DFT results

1. Ba₂MgH₆ in P-3m1, no. 164: PBEsol K_0 43 GPa
2. Ti₂PtPdGa₂ in P-6m2, no. 187: PET-MAD-S 1.6 (machine-learned potential) K_0 149 GPa
3. Ta₂TiVC₄ in Pmm2, no. 25: PBEsol K_0 276 GPa
4. MgPbCdO₂ICl in Cm, no. 8: PBEsol K_0 36 GPa
5. Zr₂ZnAl in P4/mmm, no. 123: MACE-MPA-0 (machine-learned potential) K_0 101 GPa
6. BiSb3Se6 in Cm: r2SCAN+D3(BJ) K_0 29 GPa
7. CdHg₃SeTe₃ in Amm2, no. 38: PBEsol K_0 44 GPa
8. CsNa₂RhCl₆ in R-3, no. 148: MACE-MPA-0 (machine-learned potential) K_0 15 GPa
9. SrHfSe3 in P-1: PET-MAD-S 1.6 (machine-learned potential) K_0 31 GPa
10. Rb5NaH6 in P-62m: PBEsol K_0 13 GPa
11. L12 AgCu₃: HSEsol K_0 133 GPa
12. Ta2Nb2CN in Pm: PET-OMAD-S (machine-learned potential) K_0 227 GPa